| Crystal | System | Method | Remark | Log10 of the uptake rate on Ru(0001) over that on HfO2 (150 °C) | Log10 of the uptake rate on Ru(0001) over that on HfO2 (250 °C) | Log10 of the uptake rate on Ru(0001) over that on HfO2 (350 °C) |
|---|---|---|---|---|---|---|
| bare ruthenium(0001) versus amorphous HfO$_2$, OH coverage 6.7 nm⁻² | initial uptake of HfI4 after the inhibitor butanal (100 Pa; a full layer wherever it stays), P$_{prec}$ = 10 Pa | transition-state theory on rev-vdW-DF2//r2SCAN+rVV10 (no better than guessing on published processes) | this method missed its lab check on sticking probabilities; first steps on ideal surfaces, not a film's selectivity; one patch of a glass that a learned potential made; this approach missed its lab check on selectivity; uptake on HfO2 is rough; uptake on Ru(0001) is rough | -4.5 | -4.8 | -4.9 |